DFT results

According to r²SCAN on HSE06 geometries, the Al-H pair (Al(Y)–H(i)) in bixbyite Y2O3 (charge +2, spin 1/2, on the Y site with 6 O at a mean 2.28 Å, about C1 symmetry, nucleus: Y with 6 O at 2.19 to 2.41 Å, 2.32 Å from the atom with the most spin) (remark: the isotropic part lacks core polarization) has a ⁸⁹Y Fermi contact coupling a_iso of 5.50 MHz and an anisotropic ⁸⁹Y hyperfine parameter b (A∥ = a + 2b) of 0.25 MHz.